CoAgSiGe (#26); PBE (remark: doubtful: it includes the strain energy of another functional's geometry); CoAgSi2–CoAgGe2 mixing energy (Pmc21 endmembers as reference) -10.56 meV atom⁻¹